Formula  System  Method  Remark  ⁶⁷Zn quadrupolar coupling constant C_Q [MHz]
a-InGaZnO4 cooled at a rate of 3 × 10¹² K/s  Zn atom (bonded to 5 O; 3.60 Å from the defect) at interstitial H (charge -1; as H on metal; nearest metals Zn at 1.8 Å, In at 2.0 Å, In at 2.4 Å, Ga at 2.7 Å and Ga at 2.7 Å)  LAK on r²SCAN geometries  such values missed their lab check; a learned potential made the glass; usually not the lowest form at this charge  -17.2